Computed values

crystal & theory & elastic tensor component C33 [GPa] & elastic tensor component C44 [GPa] & Poisson's ratio (Voigt–Reuss–Hill average) & polycrystalline longitudinal elastic wave velocity vl [km/s] & aggregate shear-wave velocity VS [km/s] & Debye temperature ΘD from the average sound velocity [K] \\
\hline
langasite-type Sr₃Al₃Si₂NbO₁₄ & r2SCAN & 208.2 & 64.48 & 0.276 & 6.719 & 3.738 & 529.8 \\